Simulation summary

compound  space group  functional  density [g/cm³]  mean distance to the nearest neighbour [Å]  lattice constant a [Å]  lattice constant c [Å]  mean distance from Au to its 12 nearest neighbours [Å]
Au8Nb  I4/mmm  r2SCAN  17.44  2.858  8.989  3.931  2.931